Calculated properties

| crystal | symmetry | system | theory | remark | on-site force constant of Cl (softest direction) [eV/Å²] | on-site force constant of Cl (intermediate direction) [eV/Å²] | on-site force constant of Cl (stiffest direction) [eV/Å²] |
|---|---|---|---|---|---|---|---|
| cubic BAs | F-43m | Cl on As's site, charge +2 | DFT (r2SCAN) | rough, as an atom is too loosely held to be harmonic | 3.5 | 4.1 | 4.3 |